DFT results

Formula; Symmetry; Theory; Result
V2PaThO8; I-4; r²SCAN+U; average volume per atom 12.6 Å^3/atom
C2H7GdO8S; P-1; r²SCAN+rVV10; "single-crystal elastic constant C44 13.9 GPa; single-crystal elastic constant C55 30.1 GPa; single-crystal elastic constant C66 24.8 GPa; single-crystal elastic constant C14 -0.2 GPa; single-crystal elastic constant C15 0.6 GPa; single-crystal elastic constant C16 -0.1 GPa"
SnBa3TeS4; Cmcm; r²SCAN+rVV10; effective mass of electrons 0.55 m_0
RhInZnO4; Imma; DFT (r2SCAN); "single-crystal elastic constant C11 270 GPa; single-crystal elastic constant C12 117 GPa; single-crystal elastic constant C13 140 GPa; single-crystal elastic constant C22 262 GPa; single-crystal elastic constant C23 137 GPa; single-crystal elastic constant C33 235 GPa"